First-principles data

* *C2H6 → *C2H5 + *H over Rh(100): rev-vdW-DF2 (remark: this method missed its lab check) reaction barrier measured from the adsorbed reactant 0.43 eV, apparent activation barrier, referenced to the gas-phase reactant 0.13 eV
* the reaction Si2H6* → 2 SiH3* on Si-terminated tetragonal MoSi2(112) precovered with 16.9 F per nm², 1.24 nm² cell: r²SCAN+rVV10//rev-vdW-DF2 (remark: the same calculation in rev-vdW-DF2 missed its lab check on clean surfaces' barriers; the surface itself rearranges; the layer has a lower arrangement that the search missed; the layer rearranges into a higher form than its reference, and a lower one may exist; may include a further rebuilding of the surface; only an estimate, as no saddle converged) reaction barrier measured from the adsorbed reactant 4.30 eV
* the reaction SiF3I* → SiF3* + I* on Co/Si-terminated CoSi2(110): optB88-vdW//rev-vdW-DF2 (remark: the same calculation in rev-vdW-DF2 missed its lab check) reaction barrier measured from the adsorbed reactant 0.32 eV, apparent activation barrier, referenced to the gas-phase reactant -0.27 eV
* SiH2OC(CH3)(CHC(CH3)(O))* → acac* + SiH2* on Ir(100), acac: acetylacetonate: RPBE//rev-vdW-DF2 (remark: the saddle is mainly another motion than the bond's breaking; further bonds break past the saddle) reaction barrier measured from the adsorbed reactant 0.26 eV
* the reaction Hf(NH)Br4* → HfBr4* + NH* on Hf/N-terminated HfN(100): r²SCAN+rVV10//rev-vdW-DF2 (remark: the same calculation in rev-vdW-DF2 missed its lab check; the saddle has no imaginary mode on a rigid slab; the barrier may be too low, as DFT didn't follow the whole path) reaction barrier measured from the adsorbed reactant 2.10 eV
* the reaction N2H4* → NH2NH* + H* on Mo(321) precovered with 7.2 Cl per nm², 1.11 nm² cell: rev-vdW-DF2 (remark: this method missed its lab check on clean surfaces' barriers) reaction barrier measured from the adsorbed reactant 0.64 eV, activation energy of the reverse reaction from the separately adsorbed products 1.20 eV, ETS(covered) − ETS(clean), both relative to the gas phase 0.13 eV
* elementary step SiH3N(CH3)2* → H* + SiH2N(CH3)2* on an Si-terminated MnP-type RhSi(011) slab (lattice setting b < a < c) carrying 12.6 preadsorbed Si per nm², 1.58 nm² of surface per periodic cell: r²SCAN+rVV10//rev-vdW-DF2 (remark: the same calculation in rev-vdW-DF2 missed its lab check on clean surfaces' barriers; the search may have missed a lower arrangement of the layer) reaction barrier measured from the adsorbed reactant 0.34 eV, apparent activation barrier, referenced to the gas-phase reactant -0.65 eV
* the reaction SiI3* → SiI2* + I* on Si/Ti-terminated C54-TiSi2(131) (axes a < b < c): RPBE//rev-vdW-DF2 reaction barrier measured from the adsorbed reactant 0.04 eV